Computed values

V adatom on Au(100)
functional: transition-state theory on RPBE with r²SCAN+rVV10's prefactor
remark: the same calculation in r2SCAN+rVV10 missed its lab check on barriers; the prefactor is assumed, and may be tenfold off; only a scale, as the barrier is under 3 kT
single-path rate of place exchange between adatom and surface atom at 100 °C: 3.4e+11 s⁻¹
single-path rate of place exchange between adatom and surface atom at 250 °C: 7.5e+11 s⁻¹
single-path rate of place exchange between adatom and surface atom at 400 °C: 1.2e+12 s⁻¹

product complex of the gas-phase ligand exchange Mo(N(CH3)2)4 + AlH3 → MoH(N(CH3)2)3 + AlH2(N(CH3)2), 2S+1 = 1
functional: ωB97X-D3(BJ)
entropy with respect to the infinitely separated reactants (298 K, 1 bar): -172.4 J/(mol K)
r(N–Al) for the extra bond linking the two reactants: 1.91 Å
N-Al Mayer bond order (extra bond between the reactants): 0.67
sum of Hirshfeld charges on the atoms of the first reactant: 0.22 e

Al4Sb3As (P-43m), W interstitial defect, alloy with ordered site occupancies
functional: r²SCAN+rVV10
remark: the spin is unsure; a lower state may be missing
number of unpaired electrons (q = +2): 2
number of unpaired electrons (q = +1): 1
number of unpaired electrons (q = 0): 0.0
W local moment for q = +2 (PAW sphere): 1.43 μ_B
W local moment for q = +1 (PAW sphere): 0.73 μ_B

hydroxylated α-Al2O3(0001) with a bridging OH density of 15.3 nm⁻², band of the O-H stretch of OH bonded to two Al (the lower in wavenumber of 2 such; one mode per cell) at the reacting site before the step O-H* + Ru(EtCp)2 → O-Ru(EtCp)* + EtCpH, cell area 1.4 nm²
functional: PBEsol
remark: not checked against measurements; rough, from few k-points
IR intensity per cell summed over both in-plane directions: 27 km/mol

β-Si3N4(0001) surface terminated with 6.0 NH2 and 6.0 NH per nm², band of the antisymmetric N-H stretch of weakly hydrogen-bonded NH2 bonded to Si (2 modes per cell) at the reacting site after the step N-H* + HfBr4 → N-HfBr3* + HBr, cell area 1.5 nm²
functional: rev-vdW-DF2
remark: the product may have lower forms
⟨d⟩ of the stretching bonds: 1.022 Å

Sc at the bcc Mo Σ3(110) twist grain boundary, segregation site: most compressed Mo, boundary area per solute atom = 0.84 nm²
functional: r2SCAN
remark: this method missed its lab check
energy of the segregated solute minus that of the solute on a substitutional site in bulk Mo: 0.15 eV

gas-phase ligand exchange TaH3Cp2 + AlCl3 → TaH3CpCl + AlCpCl2
functional: ωB97M-V//ωB97X-D3(BJ)
remark: not checked against measurements
enthalpy of the singlet transition state for step 2 of 2 relative to the separated reactants at 298 K: 77.1 kJ/mol

ZB gallium arsenide, Te–O defect pair (Te_{As}–O_{As}), charge +1, spin 1/2, about C1 symmetry, nucleus: As with 4 Ga at 2.42 to 2.46 Å, 2.46 Å from the atom with the most spin
functional: HSE06
remark: this charge is never the stable one
CQ(⁷⁵As): -17.4 MHz
quadrupole asymmetry parameter: 0.44
net spin within the atom's Voronoi cell: 0.055 electrons
site-projected net spin of s character (PAW sphere): 0.004 electrons
p-orbital spin population in the atom's PAW sphere: 0.021 electrons
d-orbital spin population in the atom's PAW sphere: 0.002 electrons